Calculated properties

formula & system & method & remark & segregation energy, E$_{seg}$, with the solute at an interstitial site in bulk IrAl as reference (negative for attraction) [eV] \\
\hline
Σ3 [1-10](111) symmetric tilt grain boundary in IrAl of CsCl type, doped with F on an interstitial site & most stable interstitial site that displaces no host atom, one solute atom per 0.62 nm² & r²SCAN & not checked against measurements & -2.85 \\